Computed values

compound  space group  theory  remark  highest phonon wavenumber at q = 0 (without LO–TO splitting) [cm⁻¹]
HfAuIn  Cmcm  PET-MAD-S 1.6 (machine-learned potential)  without LO-TO splitting  165
Hf$_2$ZrSnSe$_8$  C2/m, No. 12  r²SCAN+rVV10  without LO-TO splitting  237